crystal  space group  system  theory  remark  result
beta-Si₃N₄  -  B_Si-C_Si associate, charge 0, spin 1/2, about C1 symmetry, nucleus: N with 3 Si at 1.73 Å, 2.8 Å from the atom with the most spin  r2SCAN on HSE06 geometries  in a test radical the isotropic part was over 25% off the all-electron value  isotropic hyperfine parameter A_iso of ¹⁴N 1.52 MHz; ¹⁴N anisotropic hyperfine constant b (A∥ = a + 2b) 1.20 MHz
(0001)-oriented wurtzite GaN between short-circuited nitrogen-terminated TiN(111) electrodes  -  8 cation layers thick, rock-salt TiN strained to match the film, abrupt interfaces, single domain  r2SCAN+rVV10  the same calculation in HSE06 missed its lab check; the electrode is strained by up to 6.6%; an electrode reconstructed; sensitive to the k-mesh; in GaN, electron barriers came out too high and hole barriers too low  electron injection barrier at the electrode from which the polarization points away 1.08 eV; φBn at the interface where P points from the film into the electrode 0.98 eV; hole Schottky barrier height with polarization pointing away from the interface 1.25 eV; p-type Schottky barrier with polarisation pointing towards the interface 1.36 eV
an O dangling bond (backed by two Hf) with added H near the interface of amorphous HfO2 on monolayer WS2  -  1.2 Å into the amorphous HfO2 from interface 1  r2SCAN+rVV10  one site in one model; shallow levels aren't counted; a lower structure may be missing  stable charge state q for all Fermi levels in the gap of the WS₂ monolayer 0.00 e
Ni adatom on Al-terminated D513 Ni2Al3(10-10)  -  non-reconstructed surface, lowest-γ termination  DFT (r2SCAN)  not checked against measurements; a lower form of the defect may exist; uses lower magnetic states in which it wasn't relaxed  hop-rate prefactor across [010] (Vineyard, harmonic approximation) 9.3 THz; magnitude of the imaginary phonon frequency at the diffusion saddle point, across [010] 2.0 THz
gas-phase fragmentation Ni(CO)⁺ → CO⁺ + Ni  -  -  ωB97M-V//ωB97X-D3(BJ)  not checked against measurements; unsure, as CCSD(T) disagrees; the double hybrid and the other functionals disagree  energy change on dissociation at 0 K 8.39 eV
clean (110)-oriented RuAl surface  -  C atom (in CO; bonded to O, and to 2 Ru of the surface) of reacted W(CO)6 (split into C4O4W (on Al and Ru) and 2 × CO (on Ru)), at a coverage of 1.00/nm²  r2SCAN+rVV10  other products may be lower  C–O bond length 1.18 angstrom; length of the shortest bond from carbon to surface ruthenium 1.88 angstrom; largest C(adsorbate)–Ru(surface) bond distance 2.29 angstrom; z coordinate relative to the highest non-hydrogen atom of the slab without adsorbate 1.6 angstrom
adsorbate-free Ru(0001)  -  surface Ru atom (bonded to 9 Ru, and to N of the adsorbate; level with the adsorbate-free surface's top heavy atom) beside intact adsorbed imidazole, at a coverage of 0.99/nm²  r2SCAN+rVV10  -  shortest Ru–Ru bond 2.57 angstrom; length of the longest ruthenium–ruthenium bond 2.77 angstrom; Ru–N bond length to the adsorbate 2.15 angstrom
cubic magnesium oxide MgO  Fm3̄m  Al_Mg-Hᵢ associate, charge 0, atom: Al with 6 O at 1.79 to 2.02 Å, part of the defect  PBEsol ΔSCF on r2SCAN geometries  such values missed their lab check, which had only other elements  Al 2p core-level shift with respect to Al_Mg in the +1 charge state -0.73 eV
CH3CH(CH3)NC(CH3)NC(CH)CH3 adsorbed on Al/Ni-terminated NiAl(110)  -  -  r2SCAN+rVV10//rev-vdW-DF2  the same calculation in rev-vdW-DF2 missed its lab check  E_f [CH₄(g)/NH₃(g)/H₂(g) reference] 7.36 eV
gas-phase ion-pair formation e⁻ + Ge(OH)(dmap) → Ge(OH)⁻ + dmap⁺ (rearranged) + e⁻  -  dmap: 1-dimethylamino-2-propoxo  ωB97M-V//ωB97X-D3(BJ)  not checked against measurements  thermodynamic threshold (T = 0 K) 8.68 eV
cubic cobalt silicide CoSi₂  Fm3̄m  self-supporting film (orientation (110), thickness 1.88 nm), 10 ML thick  PBEsol on rescaled r2SCAN geometries  -  N(EF) 0.378 states/(eV atom)
C₂H₅(a) → C₂H₄(a) + H(a) on the Mo(110) facet  -  -  RPBE//rev-vdW-DF2  not checked against measurements  ΔrE for separately adsorbed species -0.42 eV
Al₂O₃/In₀.₅Ga₀.₅As(110)  -  Al atom (bonded to 4 O at 1.75 to 1.96 Å and 1 As at 2.53 Å; 1.7 Å into the amorphous Al2O3 from the interface) in a stack  r2SCAN ΔSCF on HSE06 geometries  atoms' shifts narrowly missed their lab check; one small model of the interface; the alloy is an ordered stand-in; the frozen core made Al's shifts 12% off in test molecules  ΔEB(Al 2p) referenced to the average line position inside the a-Al₂O₃ layer -0.81 eV
InGaZnO₄ (amorphous, low density, 4.75 g/cm³)  -  In atom (bonded to 5 O at 2.06 to 2.23 Å), defect-free, melt-quenched sample 2  HSE06 on r2SCAN geometries  such values missed their lab check, which had only other elements; a learned potential made the glass  ¹¹⁵In quadrupole coupling C_Q (eQV_zz/h) -172 MHz
diamond-cubic Ge  -  Hᵢ, total spin moment of 0 μB in the +1 charge state and 1 μB in the 0 charge state  DD-r2SCAN  one charge is never the lowest (negative U); depends on the cell's size; such barriers missed their lab check, and real ones can be far lower  Marcus barrier for conduction-band electron capture by the +1 charge state 0.17 eV
the gas-phase reaction Rh(allyl)(C2H4)2 → Rh(C2H4)2 + allyl  -  -  ωB97M-V//PBE0-D3(BJ)  not checked against measurements; unsure, as CCSD(T) disagrees  bond dissociation enthalpy at 298 K 250.5 kJ mol⁻¹; Gibbs free energy of reaction at 298 K and 1 bar 194 kJ mol⁻¹; Gibbs free energy of reaction at 500 K and 1 bar 156 kJ mol⁻¹; Gibbs free energy of reaction at 700 K and 1 bar 118 kJ mol⁻¹
non-crystalline In-Ga-Zn oxide with In, Ga and Zn in a 5:1:6 molar ratio  -  -  DFT (r2SCAN)  a learned potential made the glass  mean In-O bond distance 2.179 angstrom; mean Ga-O bond distance 1.869 angstrom; mean Zn-O bond distance 2.012 angstrom; average coordination number of In 5.42; average coordination number of Ga 4.14; average coordination number of Zn 4.21
amorphous In-Ga-Zn oxide (In:Ga:Zn = 1:3:6)  -  O atom (bonded to 1 Ga and 2 Zn; 3.85 Å from the defect) at interstitial H (charge -1; as a hydroxyl; nearest metals Zn at 2.5 Å, Zn at 2.5 Å, Zn at 2.6 Å, Zn at 2.8 Å and Zn at 3.0 Å)  LAK on r2SCAN geometries  such values missed their lab check; a learned potential made the glass; it may ionize in a larger cell; metals trap two of the electrons, and in HSE06 such forms are almost never as stable as charge +1; the sign means little, as η is near 1  oxygen-17 quadrupolar coupling C_Q 3.01 MHz
reaction in water with reactants H₂SO₄ and Si(OH)₂(OSiH₃)₂ and products Si(OH)₂(OSiH₃)(OS(O)₂(OH)) and SiH₃(OH)  -  1 M in pure H2O, no dissociation, no explicit solvent waters  r2SCAN-D4/SMD//B3LYP-D4  checked against only a few measurements  ΔG_rxn at 25 °C 21.6 kJ mol⁻¹
vdW bilayer of InSe with zero twist angle and AbbA BccB stacking  -  εxx = εyy = -1%, atomic planes listed from the bottom, A/B/C for anions and a/b/c for cations  optB86b-vdW  not checked against measurements; sensitive to the choice of valence shells  interlayer distance between facing atomic planes 3.031 angstrom
electron-induced heterolytic cleavage CFClI → CClI⁺ + F⁻ in the gas phase  -  -  B2GP-PLYP-D3(BJ)//ωB97X-D3(BJ)  not checked against measurements  thermodynamic threshold (T = 0 K) 9.35 eV
interstitial N₂ molecule in amorphous In-Ga-Zn oxide (In:Ga:Zn = 10:1:1)  -  at a site beside a void where it rests at charge 0 as an N2 molecule, with N bonded to In at 2.64 Å, and N bonded to In at 2.47 Å, Fermi level at the conduction band minimum, against N2 gas  DD-PBE0  a learned potential made the glass; not checked against measurements; without dispersion; one site in one model; includes a lasting rearrangement of the glass  formation energy in charge state 0 1.73 eV
theta-TaN  P6̄m2  W_Ta  DFT (r2SCAN)  a doubtful electronic state; not checked against measurements  defect relaxation volume -1.6 Å³; strain derivative of the formation energy under tensile biaxial strain in the (001) plane 59 meV/%; formation energy change per unit tensile strain under [100] uniaxial stress 21 meV/%
gaseous Ta(NMe2)⁻  -  quartet, anion of: (dimethylamido)tantalum  r2SCAN-D4//ωB97X-D3(BJ)  the doublet is spin-contaminated, so the true gap may differ much  ΔEel(quartet → doublet) 0.34 eV